Computed values

CoAg₃ (No. 25) by PBE => heat of formation 0.32 eV/atom
Ta₃WS₈ (No. 44), +2.4% biaxial strain in the (010) plane by r²SCAN+rVV10 (remark: doubtful) => electronic density of states near the Fermi level (within about 0.4 eV) 0.489 states/eV per atom
Pb₆S₅Se (No. 164) by PET-OMat-S (machine-learned potential) (remark: without LO-TO splitting) => highest Γ-point phonon frequency 223 cm^-1
CsCdBr3 (P63/mmc) by LDA (remark: doubtful) => hole effective mass (harmonic mean over directions) 0.831 m_e